Calculated properties

free-standing porous graphene (ten atoms of two edge-sharing hexagons removed, all 8 rim atoms singly H-terminated) with one HCl molecule on it, at the TS for diffusion through the layer by r2SCAN+rVV10 → pore expansion, average in-plane shift of the nearest H atoms away from the guest 0.15 Å, pore expansion, average in-plane shift of the nearest C atoms away from the guest 0.07 Å